Computed values

| formula | space group | method | result |
|---|---|---|---|
| rhombohedral Sr3PrRhO6 | R-3c, #167 | r2SCAN | mean atomic volume 14.8 Å³ per atom |
| triclinic CuPdCl4 | P-1, #2 | r2SCAN+rVV10 | energy above hull (E_hull) 15 meV/atom; cohesive energy Ec 3.05 eV per atom; calculated density 3.91 g/cm^3 |
| monoclinic SbBrO2F6 | P2/c, #13 | r2SCAN+rVV10 | average electron effective mass 2.80 m_0 |
| rhombohedral Ba7Rh(BO3)6 | R-3, #148 | r2SCAN | magnetization 0.025 T |
| Ba3AgAu3 | Imm2 | r2SCAN | PDOS(EF) of barium 5d orbitals per eV per atom of Ba 0.89; PDOS(EF) of silver 4d orbitals per eV per atom of Ag 0.026; PDOS(EF) of gold 5d orbitals per eV per atom of Au 0.039 |
| Ag2HgGeF8 | P2/m | r2SCAN | electron effective mass along a direction 3° from [101] 0.44 m_0; me* along b 0.68 m_0; electron effective mass along a direction 2° from [10−1] 0.73 m_0 |
| monoclinic NaLiCoCl4 | C2, #5 | r2SCAN+U+rVV10 | heat of formation -1.58 eV per atom |
| NbNiCuIn | F-43m | r2SCAN | heat of formation -0.08 eV per atom |
| monoclinic Pd5Pt2Zn4 | C2/m, #12 | r2SCAN | Pd 4d electron count per atom (filled states) 9.5; EF-referenced center of mass of the occupied Pd 4d partial DOS -2.77 eV; Pt 5d electron count per atom (filled states) 9.2; EF-referenced center of mass of the occupied Pt 5d partial DOS -3.01 eV; Zn 3d electron count per atom (filled states) 10; EF-referenced center of mass of the occupied Zn 3d partial DOS -7.27 eV |
| hexagonal Ba4IrCuZn2 | P-6m2, #187 | r2SCAN+rVV10 | mean Ba Bader volume 46.7 Å3; mean Ir Bader volume 33.2 Å3; mean Cu Bader volume 25.2 Å3; mean Zn Bader volume 22.7 Å3 |
| Cs3Er(AsO4)2 | P-3m1 | r2SCAN | mean Cs Bader volume 33.3 Å3; mean Er Bader volume 12.8 Å3; mean As Bader volume 7.4 Å3; mean O Bader volume 17.0 Å3 |
| tetragonal AgIn2SbTe2 | I-4m2, #119 | r2SCAN+rVV10 | electron mass m* in the basal (ab) plane 0.032 m_0; effective mass of electrons along the crystallographic c axis 0.044 m_0 |